Formula & Space group & Functional & Result \\
\hline
BeGa$_{2}$N$_{4}$Th (10$\bar{1}$8) surface & No. 152 & r²SCAN & γ$_{surf}$ 1.68 J/m2 \\
Cl$_{3}$CsSb (100) surface & No. 221 & r²SCAN+rVV10 & electron work function 4.29 eV \\